First-principles data

otherwise H-passivated C(110) diamond surface, reaction SiH2(g) → SiH2* (addition to dangling bonds; one Si atom bonds to the bare site) at a bare C atom, a neighbouring C bears H, 1.07 nm² cell by r2SCAN+rVV10 => formed Si-C bond length in the final state (FS) 1.94 Å